Hf3TiS4Se4 (space group Cm, monoclinic), two-dimensional structure, 2 layers; r²SCAN+D3(BJ); E_vac − E_VBM: 6.01 eV
scheelite-type LiBiF4(101) surface, 4.8 Å film; DFT-PBEsol; EA: 2.15 eV
Ca2Au6Sb (space group P-3m1, trigonal); DFT (r2SCAN); average DOS within approximately ±0.2 eV of the Fermi level: 0.288 states/eV per atom
MoPd9Ag2 (space group P4/mmm, tetragonal); r²SCAN+SOC; average DOS within approximately ±0.4 eV of the Fermi level: 0.912 states/eV per atom
MgLa2Y (space group C2/m, monoclinic), Cd substitutional on Mg, 1 in 8; DFT-PBEsol; average DOS within approximately ±0.4 eV of the Fermi level: 1.197 states/eV per atom
Y2S2Te (space group Immm); DFT (r2SCAN); volume: 30.3 Å^3/atom
SrZnBiH(11-20) surface (space group P3m1, trigonal), 6.7 Å film; HSE12; E_vac − E_VBM: 4.64 eV
Heusler ScPd2In (space group Fm-3m), (110) surface, 4.6 Å film; WC; average DOS within approximately ±0.2 eV of the Fermi level: 0.516 states/eV per atom
Al4PAsSb2 (space group P3m1), neutral P vacancy, 32-atom cell; MVS (remark: doubtful: the moment doesn't fit the electron count, so bands are partly filled on this k-mesh); computed ε(lowest unoccupied) − ε(highest occupied): 0.000 eV
HFeO2 (space group P1, triclinic), neutral O self-interstitial, 32-atom cell; r²SCAN+rVV10; total magnetic moment per cell: 0.000 μ_B; largest atomic spin magnetic moment: 3.933 μ_B
BiSb2GaSe6, sheet; DFT (r2SCAN) (remark: doubtful); EA: 4.70 eV
In2Al6SnSb7 (space group Imm2), middle pair; hybrid DFT (HSE06) (remark: doubtful: the cells may differ in a second way, such as a distortion that only some of them made, so their differences needn't come from the stated change); computed largest energy gap near the Fermi level: 0.919 eV
Na2ThF6 (space group P-31m, trigonal); hybrid DFT (HSE06); computed lowest direct band-gap energy E_dir: 8.936 eV
WPtAu(100) surface (space group P4/nmm, tetragonal), 6.9 Å film; TM; average DOS within approximately ±0.2 eV of the Fermi level: 0.689 states/eV per atom
Zr3TaTe8 (space group R-3m, rhombohedral), two-dimensional structure, 2 layers; r²SCAN+SOC; work function φ: 4.74 eV
GaBNP, neutral Ga-on-B antisite in a sheet, 32-atom cell; PBEsol+D3; computed largest energy gap near the Fermi level: 1.272 eV; computed ε(lowest unoccupied) − ε(highest occupied): 1.272 eV
BaRhB (space group P4/nmm, tetragonal); DFT (LDA); average DOS within approximately ±0.2 eV of the Fermi level: 0.598 states/eV per atom
perovskite InCrO3(100) surface, 5.4 Å film; DFT (r2SCAN) (remark: not the ground state); EA: 4.74 eV
Ti4GeC2Bi (space group P-6m2, hexagonal); vdW-DF3-opt2; average DOS within approximately ±0.4 eV of the Fermi level: 0.614 states/eV per atom
CoPt, film, in (10-10) orientation,, about 9 Å thick; DFT-PBEsol; unit-cell parameter a: 2.661 angstrom; b lattice parameter: 8.540 angstrom; ⟨d_NN⟩: 2.469 angstrom; vertical height h between the lowest and highest atoms: 7.252 angstrom
TaNb2WSe8 (space group Pmm2, orthorhombic); r²SCAN+SOC; average DOS within approximately ±0.4 eV of the Fermi level: 0.522 states/eV per atom
FePdP (space group P4/nmm), (100) surface, 5.4 Å film; hybrid DFT (HSE06) (remark: doubtful: it includes the strain energy of another functional's geometry); specific surface energy: 0.35 J/m^2
CaV3O8 (space group C2/m, monoclinic); DFT (r2SCAN); heat of formation: -2.75 eV atom⁻¹
RbMgSbBr6 (space group P312), Te substituting for Br, 5.56% Te; DFT-PBEsol; total magnetic moment per cell: 1 μ_B; largest atomic spin magnetic moment: 0.451 μ_B
WMoRuNi (space group Pmmm), neutral W-on-Ni antisite, 32-atom cell; N12; average DOS within approximately ±0.4 eV of the Fermi level: 0.752 states/eV per atom
NbCrB8 (space group C2/m, monoclinic); hybrid DFT (HSE06); heat of formation: -0.05 eV atom⁻¹
TaW2Mo (space group P4mm), (110) surface, 4.5 Å film; WC; work function φ: 4.82 eV
Li2Cu2TiS4(001) surface (space group I-42m, tetragonal), 22.5 Å film; DFT-PBEsol; E_vac − E_VBM: 3.81 eV
CaBi2O4 (space group Fdd2, orthorhombic); hybrid DFT (HSE06); computed energy gap: 2.08 eV
In5N3As2(11-20) surface (space group R-3m, rhombohedral), 5.2 Å film; DFT (r2SCAN); E_vac − E_VBM: 4.07 eV
TaSn2Se6 (space group C2/m, monoclinic); rVV10 (remark: without LO-TO splitting); ω_max(Γ): 210 1/cm
CaPdAgZn (space group R3m, rhombohedral), Pt substitutional on Pd, 1 in 8; TM; average DOS within approximately ±0.4 eV of the Fermi level: 0.409 states/eV per atom